Calculated properties

AlH(N(CH₃)₂)* on Mo(110) by rev-vdW-DF2 (remark: a bond is so stretched that an adsorbate may be little more than its pieces) => minimum bond length from adsorbed-species aluminum to surface molybdenum 2.58 Å, minimum bond length from adsorbed-species nitrogen to surface molybdenum 2.40 Å, minimum bond length from adsorbed-species hydrogen to surface molybdenum 1.89 Å, r(Al–N) within the adsorbate 1.89 Å, longest carbon-nitrogen bond length in the adsorbate 1.48 Å